Formula; System; Method; Remark; a_iso(⁶⁷Zn) [MHz]; Smallest-magnitude principal component of the zinc-67 hyperfine interaction [MHz]; Intermediate-magnitude ⁶⁷Zn A-tensor principal component [MHz]; ⁶⁷Zn HFC tensor principal value of greatest magnitude [MHz]
amorphous In-Ga-Zn oxide (In:Ga:Zn = 1:1:4); "Zn atom (neighbours O at 1.97, 1.98, 1.99 and 2.01 Å; nearest metal Ga at 2.83 Å; 5.25 Å from the defect) at an O vacancy with one H 2.2 Å away (charge 0; as H on metal; the missing O was bonded to 4 Zn; the metals nearest to the vacant site are Zn at 1.5 Å, Zn at 2.3 Å, Zn at 2.9 Å, Zn at 3.1 Å and Zn at 3.2 Å)"; HSE06 on r2SCAN geometries; "not checked against measurements; a learned potential made the glass; it may ionize in a larger cell; the isotropic part lacks core polarization; this form is never the stable one in HSE06"; 27.1; 26.5; 26.5; 28.4
amorphous 2:3:1 indium-gallium-zinc oxide; "Zn atom (neighbours O at 1.96, 1.99, 2.04 and 2.18 Å; nearest metal Ga at 2.85 Å; 5.02 Å from the defect) at an O vacancy (charge +1; the missing O was bonded to 1 In and 2 Ga; nearest metals In at 1.4 Å, Ga at 2.0 Å, Ga at 2.4 Å, In at 3.3 Å and Zn at 3.5 Å)"; LAK on r2SCAN geometries; "not checked against measurements; a learned potential made the glass; the isotropic part lacks core polarization; this form is never the stable one in HSE06"; 6.1; 5.7; 5.8; 6.9
a-Ga-Zn-O (cation ratio Ga:Zn = 1:5); "Zn atom (neighbours O at 1.88, 1.99 and 2.01 Å; nearest metal Ga at 2.70 Å; 1.94 Å from the defect) at an O vacancy with one H 3.4 Å away (charge 0; as H on metal; the missing O was bonded to 1 Ga and 3 Zn; the metals nearest to the vacant site are Ga at 1.6 Å, Zn at 1.9 Å, Zn at 2.4 Å, Zn at 2.5 Å and Zn at 3.3 Å)"; HSE06 on r2SCAN geometries; "not checked against measurements; a learned potential made the glass; the structure isn't a minimum in HSE06; the isotropic part lacks core polarization; this form is never the stable one in HSE06"; 139; 127; 130; 159
a-Ga-Zn-O (cation ratio Ga:Zn = 1:1); "Zn atom (neighbours O at 1.88, 1.98 and 2.27 Å; nearest metal Zn at 2.66 Å; 2.97 Å from the defect) with the most spin in its sphere at an O vacancy holding one H (charge 0; as H on metal; the missing O was bonded to 1 Ga and 3 Zn; nearest metals Zn at 1.9 Å, Zn at 2.1 Å, Ga at 2.1 Å, Zn at 3.0 Å and Ga at 3.3 Å)"; HSE06 on r2SCAN geometries; "not checked against measurements; a learned potential made the glass; the structure isn't a minimum in HSE06; it may ionize in a larger cell; the isotropic part lacks core polarization; this form is never the stable one in HSE06"; 613; 604; 605; 630